CoIrGe$_{2}$ (space group Pmn2$_{1}$), +1% strain applied along the [010] axis by MS-PBEl -> N(E) within ~0.2 eV of E$_{F}$ 0.681 states/eV per atom
B19 VPt by r2SCAN meta-GGA -> mean Fermi velocity ⟨v$_{F}$⟩ 3.356 10⁵ m/s
MgLaSn (space group P6$_{3}$/mmc) by HSE06 hybrid DFT -> E$_{form}$ -0.70 eV atom⁻¹
CaLaPdAu (space group F$\bar{4}$3m) by MACE-MPA-0 (machine-learned potential) -> E$_{form}$ -0.78 eV atom⁻¹
TiTaWRu (space group P4mm) by DFT (PBEsol) -> E$_{form}$ -0.34 eV atom⁻¹
Cu2ZnSiS2Se2 (space group Fmm2), at 6 GPa by r2SCAN meta-GGA -> cell volume per atom 18.2 Å3/atom
Ca3InO (space group Pm-3m) by r2SCAN+rVV10 -> N(E) within ~0.2 eV of E$_{F}$ 0.645 states/eV per atom
Ba$_{8}$P$_{4}$SO (space group C2/m) by MACE-MPA-0 (machine-learned potential) (remark: doubtful: the cell and its end members may not have kept one structure) -> energy relative to the composition-weighted average of Ba$_{4}$P$_{2}$O and Ba$_{4}$P$_{2}$S in their Cmce forms 15.58 meV atom⁻¹
LaNiGa$_{3}$ (space group I$\bar{4}$m2) by PBEsol+DMFT -> highest long-lived on-site d-electron moment in the paramagnetic (PM) phase 0.094 μ_B, largest equal-time local magnetic moment of any d shell 0.995 μ_B, quasiparticle mass enhancement factor m*/m$_{b}$ 1.206
K$_{2}$H$_{2}$SSe (space group Pm) by SevenNet-l3i5 (machine-learned potential) -> cell volume per atom 25.2 Å3/atom
Hf2GaC (space group R-3m), -0.75% uniaxial strain along [11-20] by r2SCAN meta-GGA -> minimum optical phonon frequency ω$_{min}$ at the Γ point (imaginary modes negative) 118.1 cm⁻¹
KBrF2 (space group R-3m) by HSE06 hybrid DFT -> cell volume per atom 24.6 Å3/atom
MgTa$_{2}$O$_{5}$ (space group Cmcm) by CHGNet 0.3.0 (machine-learned potential) (remark: doubtful: it relaxed to a cell whose proportions differ from the given one's by over 8%) -> G$_{Hill}$ 17.36 GPa, Hill Young's modulus E$_{H}$ 48.71 GPa, Poisson's ratio (Hill) 0.403, longitudinal acoustic velocity (polycrystalline average) 3.930 km s⁻¹, aggregate shear-wave velocity V$_{S}$ 1.585 km s⁻¹, Debye temperature from elastic constants 221.7 K
ordered K$_{1.5}$Na$_{0.5}$CuAs (space group Pm) by HSE06 hybrid DFT -> E$_{form}$ -0.42 eV atom⁻¹
BAl$_{4}$AsSb$_{4}$ (space group R3m) by HSE06 hybrid DFT -> E$_{form}$ 0.01 eV atom⁻¹
PtCo$_{4}$Pd (space group P2/m) by r2SCAN+rVV10 -> N(E) within ~0.2 eV of E$_{F}$ 0.764 states/eV per atom, spin polarisation in the vicinity of the Fermi level -58.98 %, largest single-site spin moment (m$_{max}$) 2.032 μ_B
TaNbCS$_{2}$ (space group C2/m), in the TaNbCSe$_{2}$ lattice by r2SCAN+D3(BJ) -> N(E) within ~0.2 eV of E$_{F}$ 0.285 states/eV per atom
ScSb$_{3}$Se$_{4}$TeS (space group Pm) by vdW-DF-cx -> energy relative to the composition-weighted average of ScSb$_{3}$Se$_{4}$Te$_{2}$ and ScSb$_{3}$Se$_{4}$S$_{2}$ in their Pm forms 20.51 meV atom⁻¹
BaLa$_{3}$Pd (space group Pm$\bar{3}$m) by r2SCAN meta-GGA -> cell volume per atom 41.2 Å3/atom
CaPtN (space group P42/mmc) by r2SCAN+SOC -> N(E) within ~0.2 eV of E$_{F}$ 0.292 states/eV per atom
MnPd$_{2}$Cu (space group Fm$\bar{3}$m) by DFT (PBEsol) (remark: without LO-TO splitting) -> highest Γ-point phonon frequency 225 cm⁻¹
ordered ZnSe$_{0.75}$Te$_{0.25}$ (space group Cm) by r2SCAN meta-GGA -> orientationally averaged electronic relative permittivity ε$_{r}$,∞ 6.707, polarization-averaged long-wavelength refractive index 2.590
Sr2Ca (space group R-3m) by OFR2 (remark: doubtful: it includes the strain energy of another functional's geometry) -> E$_{form}$ 0.03 eV atom⁻¹
HfSnSe$_{2}$Te$_{2}$ (space group P3m1) by r2SCAN+rVV10 -> ρ 6.807 g/cm³, nearest-neighbor distance averaged over all atoms 2.773 Å, a-axis lattice constant 3.914 Å, unit-cell parameter c 13.06 Å, ⟨d⟩ from the Sn site to its 6 NNs 2.820 Å
Nb$_{5}$Ga (space group P2/m), +0.75% strain applied along the [100] axis by DFT-LDA -> N(E) within ~0.2 eV of E$_{F}$ 0.876 states/eV per atom
ordered Mg$_{0.5}$Zn$_{1.5}$Ag (space group P6/mmm), in the MgPd$_{2}$Zn$_{3}$ lattice by r2SCAN meta-GGA -> ρ$_{0}$ × λ (∥ c) 9.464 10⁻¹⁶ Ω m²
ordered KSe$_{0.5}$S$_{0.5}$ (space group P6$_{3}$mc), biaxial ε$_{∥}$ = +4.5%, (0001) plane by HSE06 hybrid DFT -> calculated band gap 2.26 eV
VWAuPt (space group Pmmm), in the VWRhPt lattice by r2SCAN meta-GGA -> N(E) within ~0.2 eV of E$_{F}$ 0.904 states/eV per atom, mean Fermi velocity ⟨v$_{F}$⟩ 3.387 10⁵ m/s, direction-averaged ω$_{p}$ 5.328 eV, direction-averaged ρλ 8.065 10⁻¹⁶ Ω m²
SrMg$_{3}$S$_{4}$ (space group P4/mmm) by PET-OMAD-S (machine-learned potential) -> cell volume per atom 20.1 Å3/atom
LiSrP (space group P4/nmm) by DFT (PBEsol) -> CBM effective mass 0.20 m_0
Ag$_{5}$Cu$_{3}$ (space group P4/mmm), -1.5% strain applied along the [110] axis by HSE06 hybrid DFT -> calculated band gap 0.00 eV
YScGeO5 (space group C2/c) by DFT (PBEsol) -> cell volume per atom 12.5 Å3/atom